DFT-PBEsol predicts that ScGaN2 in P2/m (-2.4% biaxial strain in the (100) plane) has a volume of 10.0 Å³ per atom.